Q: What does DFT (PBEsol) give for Na2GeMoN4 (I-4)?
A: The c13 is 61.63 GPa, the c33 is 96.52 GPa, the c44 is 52.03 GPa, the Poisson's ratio (Voigt–Reuss–Hill average) is 0.278, the polycrystalline P-wave velocity is 5.715 km/s and the transverse wave speed cT in a polycrystalline solid is 3.171 km/s.